Q: What does DFT-r2SCAN give for ordered Ta<sub>0.75</sub>Nb<sub>0.25</sub> [P4/mmm, tetragonal]?
A: The modulus of rigidity is 57.7 GPa, the Young's modulus is 158 GPa, the transverse contraction ratio is 0.37, the ρ is 14.6 g/cm3, the hydrostatic bulk modulus is 196 GPa and the universal anisotropy index A^U is 0.01.

Task: estimate the DFT-r2SCAN result for NiHf<sub>2</sub>N<sub>2</sub> [I4/mmm, tetragonal].
Answer: Fermi-level DOS projected onto Ni 3d orbitals (per eV per Ni atom) 0.58, Fermi-level DOS projected onto Hf 5d orbitals (per eV per Hf atom) 0.42 and Fermi-level DOS projected onto N 2p orbitals (per eV per N atom) 0.052

Q: What does DFT-r2SCAN give for germanium selenide [R3m, rhombohedral]?
A: The main component V<sub>zz</sub> of the EFG tensor at Ge is -2.81 ×10²¹ V/m², the EFG asymmetry (Ge) is 0.00, the Ge quadrupolar coupling magnitude is 13.3 MHz, the highest zero-field quadrupole resonance frequency of the Ge nuclei is 2.22 MHz, the main component V<sub>zz</sub> of the EFG tensor at Se is -4.60 ×10²¹ V/m² and the EFG asymmetry (Se) is 0.00.

Task: estimate the r2SCAN+U result for Zn<sub>3</sub>Cr<sub>3</sub>O<sub>8</sub> [R-3m, rhombohedral].
Answer: logarithmic derivative of the magnetic moment with respect to volume 0.31 and hydrostatic bulk modulus 193 GPa

Q: What does DFT-r2SCAN give for LuFe<sub>6</sub>Sn<sub>6</sub> [P6/mmm, hexagonal]?
A: The DOS at E<sub>F</sub> is 0.42 per eV per atom.

Task: estimate the r2SCAN+rVV10 result for C<sub>6</sub>H<sub>12</sub>CaO<sub>12</sub>Zn [C2/c, monoclinic].
Answer: elastic tensor component C<sub>46</sub> 1.0 GPa

Task: estimate the DFT-r2SCAN result for ordered Zr<sub>3</sub>In<sub>0.5</sub>Ga<sub>0.5</sub> [P4/mmm, tetragonal].
Answer: electron occupation of the 4d subshell per zirconium atom 3.1, Zr 4d-band center vs. E<sub>F</sub> (occupied states) -1.47 eV, electron occupation of the 5s subshell per indium atom 1.1, In 5s-band center vs. E<sub>F</sub> (occupied states) -6.32 eV, electron occupation of the 5p subshell per indium atom 2.5 and In 5p-band center vs. E<sub>F</sub> (occupied states) -2.34 eV

Q: What does DFT-r2SCAN give for RbTlIrF6 [P-31c]?
A: The NN Ir–F separation is 1.95 Å, the NN Tl–F separation is 2.77 Å and the NN Rb–F separation is 2.88 Å.

Q: What does r2SCAN shifted to the HSE06 gap + SOC give for K<sub>2</sub>TlCdCl<sub>5</sub> [Immm, orthorhombic]?
A: The E<sub>onset</sub> (direct absorption, α = 1/μm) is 4.90 eV, the calculated E<sub>onset</sub> − E<sub>g</sub> is 0.12 eV, the E<sub>onset</sub> (direct absorption, α = 10/μm) is 5.31 eV, the direct absorption coefficient at 589 nm is 0.00 per μm and the theoretical maximum power conversion efficiency of a 0.5 μm thick solar cell from direct absorption is 0.0 %.

Task: estimate the r2SCAN+rVV10 result for CaLa3Y2Se6 [C2/m].
Answer: mean net atomic charge of Ca from Bader analysis 1.42 e, mean net atomic charge of La from Bader analysis 1.48 e, mean net atomic charge of Y from Bader analysis 1.77 e and mean net atomic charge of Se from Bader analysis -1.57 e

Q: What does DFT-r2SCAN give for Ca<sub>2</sub>Cu<sub>3</sub>Ge<sub>2</sub> [C2/m, monoclinic]?
A: The plasma energy ħω_p is 4.26 eV, the Fermi velocity v<sub>F</sub> (rms) is 6.58 ×10⁵ m/s, the ρ<sub>0λ</sub> product is 19.4 ×10⁻¹⁶ Ω m², the lowest plasma frequency ω<sub>p</sub> is 2.85 eV, the highest plasma frequency ω<sub>p</sub> in any direction is 5.21 eV and the ρ<sub>0λ</sub> along the best axis is 14.1 ×10⁻¹⁶ Ω m².

Task: estimate the DFT-r2SCAN result for Ba<sub>2</sub>Zn<sub>3</sub>Si<sub>4</sub> [C2/m, monoclinic].
Answer: Fermi-level DOS projected onto Ba 5d orbitals (per eV per Ba atom) 0.13, Fermi-level DOS projected onto Zn 3d orbitals (per eV per Zn atom) 0.004 and Fermi-level DOS projected onto Si 3p orbitals (per eV per Si atom) 0.11